- HgTcF6 in C2/m: MGGAC (remark: doubtful: the average over energy may be far from the value at the Fermi level itself, and can even change the other way) density of states N(E) averaged over approximately E_F ± 0.2 eV 0.977 states/eV per atom
- PdIn in Pm-3m: GAM density of states N(E) averaged over approximately E_F ± 0.2 eV 0.340 states/eV per atom, average Fermi velocity 10.29 10⁵ m/s